{"compound": "tetragonal PbTiO3", "space_group": "P4mm", "system": "+0.8% uniaxial strain along [110]", "method": "GGA-PBEsol", "mean transverse strain [%]": -0.540}